Calculated properties

Task: estimate the r2SCAN meta-GGA result for zircon-type scandium arsenate in I41/amd, No. 141 (temperature: 300).
Answer: lattice contribution to the c-axis thermal conductivity at 300 K from Boltzmann transport theory at the r2SCAN level 11.91 W/(m·K)

Q: What does r2SCAN+rVV10 give for WMoO2S2 in Pmc21 (temperature: 300)?
A: The lattice contribution to the c-axis thermal conductivity at 300 K from Boltzmann transport theory at the r2SCAN level is 4.69 W/(m·K).

Task: estimate the r2SCAN+rVV10 result for Sc6O4Se5 in C2/m, No. 12 (temperature: 300).
Answer: lattice contribution to the c-axis thermal conductivity at 300 K from Boltzmann transport theory at the r2SCAN level 3.25 W/(m·K)

Task: estimate the r2SCAN meta-GGA result for Ba2SiSb4 in I-42d, No. 122 (temperature: 300).
Answer: lattice contribution to the c-axis thermal conductivity at 300 K from Boltzmann transport theory at the r2SCAN level 0.55 W/(m·K)

Q: What does r2SCAN meta-GGA give for GaGeCN in R3m (temperature: 300)?
A: The lattice contribution to the c-axis thermal conductivity at 300 K from Boltzmann transport theory at the r2SCAN level is 150.52 W/(m·K).

Task: estimate the r2SCAN meta-GGA result for LuY2Ga3O9 in P63cm (temperature: 300).
Answer: lattice contribution to the c-axis thermal conductivity at 300 K from Boltzmann transport theory at the r2SCAN level 15.17 W/(m·K)

Q: What does r2SCAN meta-GGA give for HfTi2O6 in Pbcn, No. 60 (temperature: 300)?
A: The lattice contribution to the c-axis thermal conductivity at 300 K from Boltzmann transport theory at the r2SCAN level is 2.85 W/(m·K).

Task: estimate the r2SCAN meta-GGA result for RbSn3Sb3 in Pnma, No. 62 (temperature: 300).
Answer: lattice contribution to the c-axis thermal conductivity at 300 K from Boltzmann transport theory at the r2SCAN level 0.19 W/(m·K)